Simulation summary

Within HSE06 hybrid DFT, the C_Si–Na_i complex in α-quartz SiO2 (P3221) (minimum-energy configuration at every charge state) (remark: the supercell may bias an open shell's anisotropy; not checked against measurements) is found to have a change in formation energy at a hydrostatic volume change of -1.5% (charge 0) of 23 meV, a change in formation energy at a hydrostatic volume change of +1.5% (charge 0) of -16 meV, a change in formation energy at -2% biaxial strain in the (001) plane (charge 0) of 148 meV, a change in formation energy at +2% biaxial strain in the (001) plane (charge 0) of -90 meV, a change in formation energy at -1% strain under uniaxial stress along [100] in the most favourable orientation (charge 0) of 24 meV and a change in formation energy at +1% strain under uniaxial stress along [100] in the most favourable orientation (charge 0) of -48 meV.

Within HSE06 hybrid DFT, the point defect W_Ga in As1 Ga1 (minimum-energy configuration at every charge state) (remark: the spin is unsure) is found to have a change in formation energy at a hydrostatic volume change of -1.5% (charge 0) of 21 meV, a change in formation energy at a hydrostatic volume change of +1.5% (charge 0) of -19 meV, a change in formation energy at -2% biaxial strain in the (001) plane in the most favourable orientation (charge 0) of -7 meV, a change in formation energy at +2% biaxial strain in the (001) plane in the most favourable orientation (charge 0) of -59 meV, a change in formation energy at -1% strain under uniaxial stress along [110] in the most favourable orientation (charge 0) of -1 meV and a change in formation energy at +1% strain under uniaxial stress along [110] in the most favourable orientation (charge 0) of -13 meV.